Simulation summary

Crystal	Symmetry	Method	Result
Lu4Hf3O12	P-1	TASK	calculated E_gap 5.93 eV
Sr13Mn8O30	P-1	r2SCAN+U	calculated smallest direct band-gap energy Eg,dir 0.45 eV